Simulation summary

G0W0@ωB97X-D3(BJ)//ωB97X-D3(BJ) predicts that gaseous SiMe(NH2)3 (name: triamino(methyl)silane) (remark: not checked against measurements) has a binding energy of occupied level 12, counted from the highest, with levels of like energy grouped of 22.2 eV, a binding energy of occupied level 13, counted from the highest, with levels of like energy grouped of 26.1 eV and a binding energy of occupied level 14, counted from the highest, with levels of like energy grouped of 26.9 eV.
G0W0@ωB97X-D3(BJ)//ωB97X-D3(BJ) gives gaseous SiH3(OAc) (name: (acetato)silane) (remark: not checked against measurements) a binding energy of occupied level 12, counted from the highest, with levels of like energy grouped of 20.5 eV, a binding energy of occupied level 13, counted from the highest, with levels of like energy grouped of 24.7 eV, a binding energy of occupied level 14, counted from the highest, with levels of like energy grouped of 31.3 eV and a binding energy of occupied level 15, counted from the highest, with levels of like energy grouped of 33.8 eV.